orthorhombic Sc3CAs in Cmcm
functional: PET-OMat-S (machine-learned potential)
minimum optical phonon frequency ω_min at the Γ point (imaginary modes negative): 125.8 cm⁻¹